Calculated properties

compound & space group & case & method & result \\
\hline
(100)-oriented tetragonal Hf4TiN5 surface & I4/m & t_film = 14.1 Å & HSE & computed band gap 0.00 eV \\
trigonal Zr2Ta2AlC3 & P3m1 & neutral Ta_Zr defect (site 2 of 4), 48-atom supercell, referenced to the pure elements & GGA-PBEsol & defect formation energy 0.15 eV \\
(001)-oriented monoclinic W6Ag surface & C2/m & t_film = 10.5 Å & EAM (force field) & surface energy 3.28 J/m2 \\
MgScPtCu & F-43m & neutral Pt-on-Mg antisite, 32-atom cell, from the pure elements & r²SCAN & defect formation energy 0.02 eV \\
(110)-oriented tetragonal MoCr4 surface & I4/m & t_film = 9.1 Å & r2SCAN+rVV10 & density of states within about 0.2 eV of the Fermi level 0.816 states/eV per atom \\
CdGeN2 & Pna21 & (010) surface, 10.3 Å film & HSE & mean distance to the nearest neighbour 1.915 Å; distance between the film's outermost nuclei 9.150 Å; shortest distance between two atoms 1.755 Å \\
monoclinic Nb6Mo5Rh & C2/m & neutral Rh_Mo defect (site 2 of 3), 24-atom supercell, referenced to the pure elements & GGA-PBEsol & defect formation energy -0.49 eV \\
Pd2AgSb & Fm-3m & - & PET-MAD-S 1.6 (machine-learned potential) & bulk modulus 149 GPa \\